Simulation summary

## SiH4 adsorbed on the Si-terminated Mo3Si(110) surface precovered with 8.9 Si atoms/nm², 1.35 nm² of surface per periodic cell
rev-vdW-DF2 results
Bader net charge Q_ads: -0.02 e
work function change upon adsorption, ΔΦ: -0.03 eV
highest harmonic vibrational frequency of the adsorbate: 2176 cm^-1

## Al(CH2CHCH2)(CH3) adsorbed on the Al-terminated NiAl(100) surface
rev-vdW-DF2 results
remark: some starts fell apart, so it may be short-lived
Bader net charge Q_ads: -1.11 e
adsorption-induced work function shift Δφ for a surface area of 1.0 nm² per adsorbate: 0.23 eV
highest harmonic vibrational frequency of the adsorbate: 3004 cm^-1

## B2H6 on clean monoclinic HfO2(001), molecular adsorbate, areal density 0.95 nm⁻²
r2SCAN+rVV10 results
remark: the surface is metastable, as it has a lower form; at best metastable, as a reacted form is lower in r2SCAN+rVV10; a bond of the surface opens
sum of the net atomic Bader charges over the adsorbate: 0.03 e
adsorbate-induced shift of the vacuum level: -0.37 eV

## BH3 on Ru(0001) + 3.1 Me-amd/nm² precoverage, 1.59 nm² cell, Me-amd: N,N'-dimethylacetamidinate
rev-vdW-DF2 results
Bader net charge Q_ads: -0.36 e
work function change upon adsorption, ΔΦ: 0.03 eV
highest harmonic vibrational frequency of the adsorbate: 2363 cm^-1